Simulation summary

Formula	Symmetry	System	Method	Result
SrCo2As2 (strontium cobalt arsenide)	I4/mmm	-	DFT-PBE	density of states within about 0.4 eV of the Fermi level 0.692 states/eV per atom; spin polarisation near the Fermi level 19.52 %; largest spin moment on one atom 0.508 μB
tin(IV) fluoride	I4/mmm	sheet, layer count 3	DFT (LDA)	computed band gap 3.51 eV
Al2SeS	R3m	-	PBE+D3(BJ)	lattice constant a 3.637 Å; lattice constant c 47.95 Å
AlOCl	Pmmn	sheet, 2 layers	PET-OMAD-S+D3(BJ) (machine-learned potential)	cleavage energy 0.31 J/m2